First-principles data

AlO3Y in P3m1 by HSE06@PBE → theoretical band gap 4.62 eV
GaInO6Sc2 in R3, -2.4% uniaxial strain along [11-20] by DFT (PBEsol) → electron effective mass 0.38 electron masses